## Sn_6 cluster on bare TaN(100) with a distorted cubic structure of the substrate, before reaction with the surface
DFT (PBEsol) results
remark: the same calculation in r2SCAN+rVV10 missed its lab check; a soft, vacancy-free slab, unlike the real crystal
energy of the heaped or upright form less the flat-lying form: 0.14 eV

## a 4-atom Ir cluster on bare β-Mo2N(001), unreacted with the surface
RPBE results
remark: the same calculation in r2SCAN+rVV10 missed its lab check; rests on an intact structure that is metastable against reacting with the surface
energy of the heaped or upright form less the flat-lying form: 0.19 eV

## 6-atom nickel cluster supported on monolayer HfS₂ in the 1T phase, before reaction with the surface
r2SCAN+rVV10 results
remark: this method missed its lab check; a larger cell may hold a lower, longer shape; rests on an intact structure that is metastable against reacting with the surface; the flat form isn't level
energy of the heaped or upright form less the flat-lying form: 0.85 eV

## Ir_2/AlN(101̄0) (clean surface), before reaction with the surface
rev-vdW-DF2 results
remark: the same calculation in r2SCAN+rVV10 missed its lab check
energy of the heaped or upright form less the flat-lying form: 1.63 eV